Calculated properties

Compound & Symmetry & Theory & Result \\
\hline
NiCo3O8 & R-3m & r2SCAN+U+rVV10 and HSE06 & optical permittivity ε_opt 8.31; ε_ion 3.30; RI 2.88; birefringence 1.484; reflectance R (hν < Eg) 0.235; electronic polarizability 20.0 Å³ per formula unit \\
Ba3SnS5 & I4/mcm & hybrid DFT (HSE06) & optical permittivity ε_opt 4.98; RI 2.23; birefringence 0.049; reflectance R (hν < Eg) 0.145; electronic polarizability 34.6 Å³ per formula unit \\
Li2UMo2O10 & P-1 & DFT (r2SCAN) & optical permittivity ε_opt 3.38; ε_ion 4.76; RI 1.84; birefringence 0.270; reflectance R (hν < Eg) 0.087; electronic polarizability 24.1 Å³ per formula unit \\
AgZnNiF6 & C2/c & r2SCAN+U and HSE06 & optical permittivity ε_opt 2.89; ε_ion 3.58; RI 1.70; birefringence 0.122; reflectance R (hν < Eg) 0.067; electronic polarizability 10.4 Å³ per formula unit \\